Simulation summary

compound & symmetry & theory & result \\
\hline
Ag3ThI2Cl6 & C2/m, monoclinic & r2SCAN+rVV10 & nearest neighbours (Th–Cl) 2.69 Å; nearest neighbours (Ag–I) 2.78 Å; nearest neighbours (Ag–Cl) 2.80 Å \\
Tl2CuCl3F & Cmmm & r²SCAN & nearest neighbours (Cu–F) 1.94 Å; nearest neighbours (Cu–Cl) 2.31 Å; nearest neighbours (Tl–Cl) 3.05 Å \\